Formula  System  Functional  Remark  Result
decomposition step of surface-bound cyclic C(CHCH₂)CH(O)CHCHCHCH to cyclic C(CHCH)CH(O)CHCHCHCH plus adsorbed H on Ru(10-15)  -  optB88-vdW//rev-vdW-DF2  the same calculation in rev-vdW-DF2 missed its lab check  intrinsic activation energy of the surface step, from the adsorbed reactant 0.91 eV
surface reaction Ti(CH₃CH(CH₂)CH₃)I3(ads) → TiI₃(ads) + CH₃CH(CH₂)CH₃(ads) on Al-terminated γ-TiAl(110)  -  r2SCAN+rVV10//rev-vdW-DF2  the same calculation in rev-vdW-DF2 missed its lab check; the slab's lower magnetic state isn't used  intrinsic activation energy of the surface step, from the adsorbed reactant 0.39 eV
reaction Al(CH3)(Cp)* → Al(CH3)* + (Cp)* on Al/Sc-terminated Al3Sc(111)  -  rev-vdW-DF2  this method missed its lab check  intrinsic activation energy of the surface step, from the adsorbed reactant 0.16 eV
CNH* dissociation into NH* and C* on the Al/Rh-terminated RhAl(110) surface  -  RPBE//rev-vdW-DF2  -  intrinsic activation energy of the surface step, from the adsorbed reactant 2.25 eV
the reaction CH3CH2CH2CH3* → CH3CH2CH2CH2* + H* on Si-terminated ZrSi2(021) (axes c < a < b)  -  r2SCAN+rVV10//rev-vdW-DF2  the same calculation in rev-vdW-DF2 missed its lab check; the barrier may be too low, as DFT didn't follow the whole path  intrinsic activation energy of the surface step, from the adsorbed reactant 1.34 eV; transition-state energy relative to the gas-phase reactant 0.98 eV
reaction Rh(CH2CHCHCH2)(Cp)* → Rh(CH2CHCHCH2)* + (Cp)* on Rh(111)  -  RPBE//rev-vdW-DF2  the saddle has no imaginary mode on a rigid slab; the top lies below the separated reactants or products  intrinsic activation energy of the surface step, from the adsorbed reactant -0.03 eV; transition-state energy relative to the gas-phase reactant -0.60 eV
CH₃C* → CH₂C* + H* on Si-terminated TiSi(210) (b < c < a)  -  optB88-vdW//rev-vdW-DF2  the same calculation in rev-vdW-DF2 missed its lab check  intrinsic activation energy of the surface step, from the adsorbed reactant 0.64 eV
reaction Al(iPr-amd)Cl2* → Al(iPr-amd)Cl* + Cl* on Al/Ni-terminated NiAl(110)  iPr-amd: N,N'-diisopropylacetamidinate  optB88-vdW//rev-vdW-DF2  the same calculation in rev-vdW-DF2 missed its lab check  intrinsic activation energy of the surface step, from the adsorbed reactant 0.12 eV; transition-state energy relative to the gas-phase reactant -1.21 eV
NH₃_ads → NH₂_ads + H_ads on silicon-terminated TiSi₂(111) with the C54 structure  -  r2SCAN+rVV10//rev-vdW-DF2  the same calculation in rev-vdW-DF2 missed its lab check  intrinsic activation energy of the surface step, from the adsorbed reactant 0.96 eV; transition-state energy relative to the gas-phase reactant 0.19 eV
the reaction Al(dmap)(CH3)2* → Al(CH3)2* + dmap* on Al-terminated θ-CuAl2(001)  dmap: 1-dimethylamino-2-propoxide  RPBE//rev-vdW-DF2  -  intrinsic activation energy of the surface step, from the adsorbed reactant 1.05 eV; transition-state energy relative to the gas-phase reactant 0.86 eV
Ni(CH₂CHCH)* → Ni* + CH₂CHCH* on the Ni/Si-terminated NiSi(111) surface  -  r2SCAN+rVV10//rev-vdW-DF2  the same calculation in rev-vdW-DF2 missed its lab check; the saddle has no imaginary mode on a rigid slab  intrinsic activation energy of the surface step, from the adsorbed reactant 0.59 eV
the reaction CH3CNCH3* → CH3NCCH2* + H* on Ru/Si-terminated CsCl-type RuSi(110)  -  rev-vdW-DF2  this method missed its lab check  intrinsic activation energy of the surface step, from the adsorbed reactant 0.92 eV
H atom transfer from adsorbed CH₃C(CH₂)NH₂ to the Si-terminated NiSi₂(111) surface, leaving CH₂C(CH₂)NH₂*  -  rev-vdW-DF2  this method missed its lab check  intrinsic activation energy of the surface step, from the adsorbed reactant 0.60 eV; transition-state energy relative to the gas-phase reactant -0.54 eV
Al(N(CH₃)₂)2Cl* → Al(N(CH₃)₂)Cl* + N(CH₃)₂* on the Al/Co-terminated CoAl(110) surface  -  optB88-vdW//rev-vdW-DF2  the same calculation in rev-vdW-DF2 missed its lab check; the barrier may be far too high, as the path may not begin at the reactant's lowest pose  intrinsic activation energy of the surface step, from the adsorbed reactant 0.70 eV; transition-state energy relative to the gas-phase reactant -2.04 eV
splitting of surface-bound SiH₂OC(CH₃)(CHC(CH₃)(O)) into surface-bound acac and SiH₂ fragments on the CoSi₂(111) slab terminated by silicon  acac: acetylacetonate  RPBE//rev-vdW-DF2  -  intrinsic activation energy of the surface step, from the adsorbed reactant 0.71 eV
formation of surface-bound cyclopentadiene (C5H6) and H from adsorbed cyclo[CH₂CH₂CHCHCH] on the Si termination of TaSi₂(10-12)  -  r2SCAN+rVV10//rev-vdW-DF2  the same calculation in rev-vdW-DF2 missed its lab check  intrinsic activation energy of the surface step, from the adsorbed reactant 1.16 eV
reaction Ta(N(CH3)2)5(NH2)* → Ta(N(CH3)2)5(NH)* + H* on N-terminated ε-TaN(10-11)  -  optB88-vdW//rev-vdW-DF2  the same calculation in rev-vdW-DF2 missed its lab check  intrinsic activation energy of the surface step, from the adsorbed reactant 0.87 eV
the reaction CH3CHCH2* → CH3CHCH* + H* on Mo(111)  -  r2SCAN+rVV10//rev-vdW-DF2  the same calculation in rev-vdW-DF2 missed its lab check  intrinsic activation energy of the surface step, from the adsorbed reactant 0.70 eV; transition-state energy relative to the gas-phase reactant -1.07 eV
surface decomposition of MoF₃* to MoF₂* + F* on the Si termination of tetragonal-phase MoSi₂(112)  -  optB88-vdW//rev-vdW-DF2  the same calculation in rev-vdW-DF2 missed its lab check; further bonds break past the saddle  intrinsic activation energy of the surface step, from the adsorbed reactant 0.04 eV
surface decomposition of SiBr₃* to SiBr₂* + Br* on the Si termination of tetragonal-phase WSi₂(112)  -  optB88-vdW//rev-vdW-DF2  the same calculation in rev-vdW-DF2 missed its lab check; the saddle has no imaginary mode on a rigid slab; the saddle is mainly another motion than the bond's breaking  intrinsic activation energy of the surface step, from the adsorbed reactant 0.23 eV
SiF₂N(CH₃)₂(ads) → N(CH₃)₂(ads) + SiF₂(ads) on mixed-terminated (Co/Si) CoSi(100)  -  rev-vdW-DF2  this method missed its lab check  intrinsic activation energy of the surface step, from the adsorbed reactant 0.86 eV
CH₂NCH* → CHNCH* + H* on Al/Ir-terminated IrAl(110)  -  r2SCAN+rVV10//rev-vdW-DF2  the same calculation in rev-vdW-DF2 missed its lab check  intrinsic activation energy of the surface step, from the adsorbed reactant 0.38 eV
*CH₃C(N)CH₂O → *CH₃C(CH₂)N + *O over Cu(111)  -  RPBE//rev-vdW-DF2  -  intrinsic activation energy of the surface step, from the adsorbed reactant 1.23 eV
elementary step H₂* → 2H* on the Ir(211) surface  -  optB88-vdW//rev-vdW-DF2  the same calculation in rev-vdW-DF2 missed its lab check; it probably has a faster way to split; the saddle is mainly another motion than the bond's breaking  intrinsic activation energy of the surface step, from the adsorbed reactant 0.12 eV; transition-state energy relative to the gas-phase reactant 0.04 eV
F atom transfer from adsorbed MoF₄ to the Si-terminated Mo₅Si₃(110) surface, leaving MoF₃*  -  rev-vdW-DF2  this method missed its lab check; the saddle is mainly another motion than the bond's breaking; further bonds break past the saddle  intrinsic activation energy of the surface step, from the adsorbed reactant 0.20 eV
I atom transfer from adsorbed SiClI to the Si-terminated NbSi₂(10-12) surface, leaving SiCl*  -  r2SCAN+rVV10//rev-vdW-DF2  the same calculation in rev-vdW-DF2 missed its lab check; the saddle has no imaginary mode on a rigid slab; the surface itself rearranges; the top lies below the separated reactants or products  intrinsic activation energy of the surface step, from the adsorbed reactant -0.15 eV
bond scission of adsorbed RuO₃(OH) that gives RuO₃* and OH* on the Al-terminated (100) surface of RuAl  -  rev-vdW-DF2  this method missed its lab check  intrinsic activation energy of the surface step, from the adsorbed reactant 0.33 eV
the reaction CH3N(C)CH2CNCH* → CH3N(C)CH2CNC* + H* on Ni(111)  -  r2SCAN+rVV10//rev-vdW-DF2  the same calculation in rev-vdW-DF2 missed its lab check  intrinsic activation energy of the surface step, from the adsorbed reactant 0.49 eV
CH₃N* → CH₃* + N* on the Hf/N-terminated HfN(100) surface  -  optB88-vdW//rev-vdW-DF2  the same calculation in rev-vdW-DF2 missed its lab check; the program warned about an electronic state  intrinsic activation energy of the surface step, from the adsorbed reactant 2.04 eV
Mo(NH₃)Br₂* dissociation to Mo(NH₃)Br* and Br* on the Mo/N termination of β-Mo₂N(001)  -  r2SCAN+rVV10//rev-vdW-DF2  the same calculation in rev-vdW-DF2 missed its lab check  intrinsic activation energy of the surface step, from the adsorbed reactant 0.56 eV
Ir(CH₂CHCH₂)(CO)₂* → Ir(CH₂CHCH₂)(CO)* + CO* over the Si-terminated (011) facet of IrSi (b < a < c)  -  RPBE//rev-vdW-DF2  the barrier may be too low, as DFT didn't follow the whole path  intrinsic activation energy of the surface step, from the adsorbed reactant 0.49 eV
H atom transfer from adsorbed SiH₂I₂ to the Si-terminated Mo₃Si(110) surface, leaving SiHI₂*  -  RPBE//rev-vdW-DF2  it probably has a faster way to split  intrinsic activation energy of the surface step, from the adsorbed reactant 0.10 eV; transition-state energy relative to the gas-phase reactant -0.81 eV